{"formula": "orthorhombic CaNiSi (101)", "sg": "Pnma, #62", "case": "slab: large", "xc": "BEEF-vdW, on RPBE's structures", "energy of adsorption E_ad of carbon at the BEEF-vdW level [eV]": 2.33, "energy of adsorption E_ad of oxygen at the BEEF-vdW level [eV]": -1.97, "E_ads(C) − E_ads(O) (BEEF-vdW) [eV]": 4.30}